Calculated properties

Calculations on Y₄CoIrPd intermetallic (space group #10) with HSE yield a calculated band gap of 0.00 eV.
With r²SCAN, we obtain for a (001)-oriented surface of Hf₄TaN₄ (hafnium tantalum nitride) (space group #87) (6.8 Å film) a calculated band gap of 0.00 eV.
With HISS, we obtain for ordered Ca₀.₅Sr₀.₅Cd (space group #160) a calculated band gap of 0.00 eV.
Calculations on a Cd₂SeTe₂Zn(100) slab (space group #119) (11.0 Å film) with HSE yield a calculated band gap of 2.02 eV.
Calculations on a pyrite-type lithium superoxide(001) slab (4.8 Å film) with HSE yield a calculated band gap of 0.00 eV.
With r2SCAN+SOC, we obtain for a (0001)-oriented surface of V₄Mo intermetallic (space group #166) (13.0 Å film) a calculated band gap of 0.00 eV.
Calculations on the (110) surface of Co2NiGa3 (space group P4/mmm) (5.9 Å film) with GGA-PBEsol yield a calculated band gap of 0.00 eV.
Calculations on a (101̄0)-oriented surface of InGa₃Al₂N₆ (indium gallium aluminum nitride) (space group #157) (9.6 Å film) with HSE yield a calculated band gap of 3.13 eV.
Calculations on a (100)-oriented surface of Zr₂PdAl₂ intermetallic (space group #127) (9.7 Å film) with HSE yield a calculated band gap of 0.00 eV.
Calculations on a (010)-oriented surface of Y₃GaSe₂ (yttrium gallium selenide) (space group #71) (5.7 Å film) with HSE yield a calculated band gap of 0.00 eV.
With HSE, we obtain for C8N4H24BrCl (space group P21) a calculated band gap of 6.31 eV.
With r2SCAN-L, we obtain for Zn₂Ga₂Al₃ intermetallic (space group #12) a calculated band gap of 0.00 eV.
With HSE, we obtain for Y2SbTe (space group R-3m) a calculated band gap of 0.00 eV.
Calculations on a L21 AlNi₂V(110) slab (4.1 Å film) with GGA-PBEsol yield a calculated band gap of 0.00 eV. As measured, bulk AlNi2V (Heusler, Fm-3m) has a band gap of 0 eV (a metal, no gap).
With HISS, we obtain for the (010) surface of KNaTl2O2 (space group Cm) (7.1 Å film) a calculated band gap of 2.40 eV.
With HSE, we obtain for a (001)-oriented surface of Ta₅Nb₂ intermetallic (space group #139) (11.5 Å film) a calculated band gap of 0.00 eV.